Formula; Space group; Case; Method; Remark; Result
TaW4Mo5(101) surface; P4/mmm; 9.3-Å-thick slab; DFT (PBEsol); -; surface energy σ 3.8 J/m²
Co2PtTe6; P-31m; -; DFT (PBEsol); -; atomic volume 23 Å^3/atom
Mg14NiSn; P-6m2; neutral B interstitial (B_i), supercell of 32 atoms; DFT (PBEsol); -; density of states within about 0.4 eV of the Fermi energy 0.395 states/eV per atom
Ca3Mg4Y2; -; (0001)-oriented film, roughly 10 angstroms thick, using the ordered phase's crystallographic axes, outermost calcium atoms replaced by barium; DFT (PBEsol); -; density of states within about 0.2 eV of the Fermi energy 1.232 states/eV per atom
Pt2PdB(100) surface; Cmcm; 5.1-Å-thick slab; HSE06 hybrid DFT; -; calculated band gap 0.0 eV
Ge4Sn2STe5; Cm; -; DFT-LDA; doubtful: the cells may differ in a second way, such as a distortion that only some of them made, so their differences needn't come from the stated change; harmonic average of the effective mass of holes over crystal directions 0.405 m_e
Sr4Zn3Ga; Pmm2; neutral Sr vacancy (V_Sr) (next to 4 Ga and 3 Zn), supercell of 32 atoms; DFT (PBEsol); -; density of states within about 0.4 eV of the Fermi energy 0.826 states/eV per atom
Pd5AuIn4; P4/mmm; -; DFT (PBEsol); -; density of states within about 0.4 eV of the Fermi energy 0.342 states/eV per atom
ZrTa3Ga2(110) surface; Fmm2; 4.5-Å-thick slab; HSE06 hybrid DFT; -; electron work function 4.0 eV
MgSc2Ru4Al; P4/mmm; neutral Sc-on-Mg antisite defect (Sc_Mg), vs. pure elements, 32 atoms/cell; r²SCAN-L; doubtful: it includes the strain energy of another functional's geometry; E_f -1.5 eV
Cs2SiH6; Fm-3m; neutral H interstitial (H_i), supercell of 36 atoms; vdW-DF; -; "net spin magnetisation per cell 1 μ_B; maximum local spin moment 0.334 μ_B"
NpSe3; P2_1/m; atomically thin sheet, 2 ML; rVV10; -; "density of states within about 0.2 eV of the Fermi energy 0.698 states/eV per atom; spin polarization ratio near the Fermi energy 99.99 %; maximum local spin moment 3.125 μ_B"
USbTe; P4/nmm; Bi substituting for Te, 1 in 8; DFT (PBEsol); -; "density of states within about 0.4 eV of the Fermi energy 2.166 states/eV per atom; spin polarization ratio near the Fermi energy 85.19 %; net spin magnetisation per cell 19.44 μ_B; maximum local spin moment 2.277 μ_B"
Sc4Cu2ZnAl; R-3m; -; HSE06 hybrid DFT; -; calculated band gap 0.0 eV
RbKS(001) surface; Pnma; 9.4-Å-thick slab; r2SCAN meta-GGA; -; electron affinity (EA) 0.8 eV
Ga4Al2N3P3; P2; neutral Al vacancy (site 2 of 2), 24-atom cell; SOGGA; doubtful; "net spin magnetisation per cell 0.045 μ_B; maximum local spin moment 0.006 μ_B"
Ti4Mo; P2_1/m; -; vdW-DF-cx; -; density of states within about 0.2 eV of the Fermi energy 1.351 states/eV per atom
Hf2ZrNi(110) surface; P4/mmm; 8.9-Å-thick slab; mBEEF; -; density of states within about 0.2 eV of the Fermi energy 0.960 states/eV per atom
Ag2HfCl6; -; neutral Hf vacancy (V_Hf) in a sheet, supercell of 36 atoms; HSE06 hybrid DFT; -; ionization potential 7.0 eV
BaNi3Ge2; P6_3/mmc; In substitutional on Ge (In_Ge), substitution level 1/12; r2SCAN meta-GGA; -; "unit-cell parameter a 4.045 Å; unit-cell parameter c 15.25 Å; mean distance between the dopant and its 4 nearest neighbours 2.563 Å; lattice volume change on a per-atom basis 1.548 %"
AgSbSe; Pnma; -; DFT (PBEsol); -; "reflectance (589 nm) 39.08 %; real refractive index (589 nm) 3.521; extinction coefficient k at 589 nm 1.637; real refractive index (193 nm) 1.582; extinction coefficient k at 193 nm 2.031"
uranium tetraaluminide (UAl4); Imma; (100) facet, 6.5-Å-thick slab; DFT (PBEsol); not the ground state; "density of states within about 0.2 eV of the Fermi energy 1.789 states/eV per atom; spin polarization ratio near the Fermi energy 55.79 %; maximum local spin moment 2.185 μ_B"
Ba3Sr2Pd; Immm; -; PET-OMat-S (machine-learned potential); -; enthalpy of formation -0.2 eV per atom
PbCd5S3Te3; Cm; neutral Te vacancy (V_Te) (next to 2 Cd and 2 Pb), vs. pure elements, 36 atoms/cell; r2SCAN meta-GGA; -; E_f 1.2 eV
Cr2MoVO6; R3; -; HSE06 hybrid DFT; doubtful: it relaxed to a cell whose proportions differ from the given one's by over 8%; "density of states within about 0.4 eV of the Fermi energy 0.000 states/eV per atom; maximum local spin moment 2.513 μ_B"
Mg2ZnO3(010) surface; Cmmm; 12.7-Å-thick slab; rigid-ion Morse (force field); -; surface energy σ 1.1 J/m²
MgCd3Sn2O6; Pm; Ge substitutional on Sn (Ge_Sn) (site 2 of 2), substitution level 1/8; PBEsol+D3(BJ); -; "calculated maximum gap around the Fermi energy 0.606 eV; calculated ε(lowest unoccupied) − ε(highest occupied) 0.606 eV"
CaZnP(110) surface; C2/m; 14.9-Å-thick slab; HSE06 hybrid DFT; doubtful: it includes the strain energy of another functional's geometry; surface energy σ 1.1 J/m²
AlNbCN; P3m1; -; r2SCAN meta-GGA; -; "unit-cell parameter a 3.238 Å; unit-cell parameter c 5.528 Å"
RuRh3; I4/mmm; (100) surface, 9.4 Å film; DFT (PBEsol); doubtful; density of states within about 0.2 eV of the Fermi energy 1.284 states/eV per atom
CuCr2Se4; I4_1/amd; Bi substitutional on Cu (Bi_Cu), substitution level 1/4; HSE06 hybrid DFT; -; "net spin magnetisation per cell 22.02 μ_B; maximum local spin moment 3.199 μ_B"
ScAgTe2; P-3m1; -; r²SCAN+D3(BJ)-ATM; -; atomic volume 26 Å^3/atom